Calculated properties

We ran PBEsol on Fe<sub>2</sub>SbTe in P-6m2, #187 (-1.6% strain applied along the [0001] axis) and found that its mean strain normal to the load axis is 0.503 %.

When ferroelectric LiNbO<sub>3</sub> in R3c, #161 (+1.6% strain applied along the [0001] axis) is calculated with PBEsol, the mean strain normal to the load axis is -0.424 %.

When Cu<sub>2</sub>InGaO<sub>4</sub> in P-3m1, #164 (+2.4% strain applied along the [1-100] axis) is calculated with PBEsol, the mean strain normal to the load axis is -0.614 %.

When WMo7N8 in P-6m2 (+1% uniaxial strain along [0001]) is calculated with PBEsol, the mean strain normal to the load axis is -0.236 %.

When wurtzite MgO in P63mc (-2.4% uniaxial strain along [1-100]) is calculated with PBEsol, the mean strain normal to the load axis is 1.012 %.

We ran PBE on Zn<sub>4</sub>SeTe<sub>3</sub> in R3m, #160 (+1.5% strain applied along the [0001] axis) and found that its mean strain normal to the load axis is -0.331 %.

We ran PBE on TiTaRu2 in P4/mmm (-1% uniaxial strain along [001]) and found that its mean strain normal to the load axis is 0.478 %.

We ran PBE on InAl2Sb3 in P3m1 (+1.5% uniaxial strain along [1-100]) and found that its mean strain normal to the load axis is -0.365 %.

We ran LDA on In5Bi3 in I4/mcm (-1% uniaxial strain along [110]) and found that its mean strain normal to the load axis is 0.380 %.

When Cu<sub>2</sub>SSe in P3m1, #156 (-0.75% strain applied along the [0001] axis) is calculated with PBE, the mean strain normal to the load axis is 0.131 %.

When Pt<sub>2</sub>CuAl in P4/mmm, #123 (+3% strain applied along the [110] axis) is calculated with LDA (remark: doubtful), the mean strain normal to the load axis is -0.982 %.

We ran r2SCAN on Ti<sub>2</sub>ZrCN<sub>2</sub> in P3m1, #156 (-2% strain applied along the [1-100] axis) and found that its mean strain normal to the load axis is 0.464 %.

We ran rev-vdW-DF2 on TaMoS<sub>3</sub>Se in P3m1, #156 (+2% strain applied along the [1-100] axis) and found that its mean strain normal to the load axis is -0.402 %.

When ScYO<sub>3</sub> in R3c, #161 (-2.25% strain applied along the [0001] axis) is calculated with r2SCAN, the mean strain normal to the load axis is 0.476 %.

We ran PBEsol on GeSi<sub>2</sub>C<sub>2</sub>Sn in P3m1, #156 (+0.8% strain applied along the [11-20] axis) and found that its mean strain normal to the load axis is -0.206 %.

We ran PBEsol on Pb<sub>3</sub>STe<sub>2</sub> in I4/mmm, #139 (+2.4% strain applied along the [001] axis) and found that its mean strain normal to the load axis is -0.173 %.